[HSE06] orthorhombic Ga2AsN (space group Pmc21, No. 26): mean density of states in a window of roughly ±0.4 eV centred on EF = 0.027 states/eV per atom
[PBEsol] alpha-Ta2C (space group P-3m1): mean density of states in a window of roughly ±0.4 eV centred on EF = 0.280 states/eV per atom